Computed values

Formula & Symmetry & System & Theory & Result \\
\hline
defect chalcopyrite cadmium gallium telluride & - & - & HSE06 & calculated direct gap E$_g$^dir 2.02 eV; calculated band gap including spin-orbit coupling 1.71 eV \\
Ga2 O1 Sc4 & Fd$\bar{3}$m, no. 227 & - & r2SCAN & maximum magnetic moment on an individual atom 0.26 μ_B; saturation magnetisation μ_0M_s 0.17 T; absolute spin polarisation at the Fermi level 18 %; magnetic energy difference ΔE = E$_{other}$ − E$_{FM}$ (lowest-energy other order) 10 meV per magnetic atom \\
Hf1 O6 V2 & Pmn2$_1$, no. 31 & - & r²SCAN+U & mass per unit volume 6.48 g/cc; E$_{hull}$ (compound itself excluded from the hull) 50 meV per atom \\
gamma-orthorhombic elemental boron & - & - & r2SCAN & highest principal lattice thermal conductivity (LTC) at room temperature from an r2SCAN phonon BTE calculation 61.87 W m⁻¹ K⁻¹ \\
antiperovskite La$_3$AlN & - & - & r²SCAN+rVV10 & volume per atom 26 Å³/atom \\
B6 Cd1 Hf1 O18 Sr6 & R$\bar{3}$, no. 148 & - & HSE06, on the structure from r²SCANh, of the electrons alone, at long wavelengths & n (HSE06) 1.735; Δn (HSE06) 0.032 \\
Ca1 Ge2 Pd1 & Cmcm, no. 63 & (131) slab & r2SCAN & surface formation energy 0.8 J/m² \\
O8 Sr2 Ti3 & C2/m, no. 12 & start: r²SCAN, carriers: electrons & G₀W₀@r²SCAN & electron effective mass m* from single-shot GW along the axis of smallest mass 0.49 m₀; m$_e$* (G0W0, heaviest direction) 2.26 m₀; assured DOS mass m$_d$* for electrons from G₀W₀ 1.36 m₀; G₀W₀ conduction-band complexity factor 3; assured n-type complexity factor calculated with G0W0 2.5 \\
O3 Ti1 Tl2 & Pnma, no. 62 & - & r²SCAN+U & lattice thermal conductivity along the a axis at room temperature from the Boltzmann transport equation with r2SCAN+U 0.81 W m⁻¹ K⁻¹; lattice contribution to the thermal conductivity along b at room temperature (Peierls–Boltzmann equation, r2SCAN with a Hubbard U correction) 1.53 W m⁻¹ K⁻¹; κ$_L$ along c at room temperature (r2SCAN+U, phonon BTE) 0.83 W m⁻¹ K⁻¹; largest principal value of the r2SCAN+U BTE lattice thermal conductivity tensor at room temperature 1.53 W m⁻¹ K⁻¹; thermal-conductivity-weighted median phonon mean free path Λ$_{50}$ at room temperature (Boltzmann transport, r2SCAN with Hubbard U) 5.0 nm; orientation-averaged κ$_{ph}$ at room temperature with all elements monoisotopic (Boltzmann transport, r2SCAN with a Hubbard U correction) 1.06 W m⁻¹ K⁻¹ \\
HfGeO$_4$ (hafnium germanate) & I4$_1$/a, no. 88 & - & PBEsol & calculated E$_g$ 4.2 eV \\
Bi1 Sc3 Te2 & R$\bar{3}$m, no. 166 & (01$\bar{1}$8) slab & r²SCAN+rVV10 & workfunction 3.4 eV \\
Ba4 Bi5 Sn2 & I4/mmm, no. 139 & - & r2SCAN & volume per atom 40 Å³/atom \\
Ag2 Cd1 Se3 Si1 Te1 & Cm, no. 8 & (110) slab & r²SCAN+rVV10 & surface formation energy 0.5 J/m² \\
Bi2 Mg2 Sr1 & P$\bar{3}$m1, no. 164 & - & HSE06 & calculated direct gap E$_g$^dir 1.06 eV \\
Gd1 Sn6 V6 & P6/mmm, no. 191 & - & r2SCAN & bulk elastic modulus 89 GPa \\
Cd2Co3O8 & C2/m & gap: own, wavelength: 193, period: 100, width: 30, height: 150 & r²SCAN, with independent particles & optical constant n of the film at a wavelength of 193 nm 1.37; imaginary refractive index k of the film at 193 nm 1.41 \\
Ga2 Mg1 N4 Si1 & Pmn2$_1$, no. 31 & - & HISS & calculated HISS band gap 5.35 eV; calculated HISS minimum direct gap minus fundamental gap 0.08 eV \\
CaCuGa4 & Cmcm & - & r2SCAN & ΔE$_f$ -0.3 eV per atom \\
Hf1 O1 Zr2 & Pnna, no. 52 & - & r2SCAN & Fermi velocity (RMS average) 3.68 10⁵ m/s; plasma frequency along the a axis 1.46 eV; ω$_p$ (E ∥ b) 4.29 eV; ω$_p$,c 2.01 eV \\
MgZrO$_3$ (magnesium zirconium trioxide) & R3c, no. 161 & - & derived from HSE06, and from the Bethe-Salpeter equation (on r²SCAN's bands, from G0W0's gap), with any spin-orbit correction & optical gap (first bright exciton, SOC-corrected) 6.22 eV \\
AgCuTiTe3 & C2/m & - & r2SCAN & bulk elastic modulus 41 GPa \\
AlSe & P63/mmc & temperature: 600, bands: hse06, carriers: holes, doping: 19 & perturbation theory (r²SCAN) & ion-clamped dielectric constant passed to AMSET 5.9 \\
As1 K3 Se4 & Pnma, no. 62 & - & HSE06 & calculated direct gap E$_g$^dir 2.31 eV; mass per unit volume 3.18 g/cc; E$_{hull}$ (compound itself excluded from the hull) -20 meV per atom \\
Dy6 Fe2 In1 & Immm, no. 71 & - & r2SCAN & volume per atom 26 Å³/atom \\